Calculated properties

Crystal; Space group; System; Method; Electronic density of states near the Fermi level (within about 0.2 eV) [states/eV per atom]
CdO(001); Fm-3m; 16.3-Å-thick slab; DFT (LDA); 0.049